Crystal & Space group & Functional & Result \\
\hline
Ag6CdAl & P4/mmm & PET-OMat-S (machine-learned potential) & modulus of rigidity (Hill average) 21.59 GPa; isotropic Young's modulus in the Voigt–Reuss–Hill (VRH) scheme 59.74 GPa; elastic modulus C11 95.76 GPa; elastic modulus C12 81.30 GPa; elastic modulus C13 78.32 GPa; elastic modulus C33 100.3 GPa \\
MgHgSe2 & P-6m2 & LDA & mean atomic volume 25.6 Å³/atom \\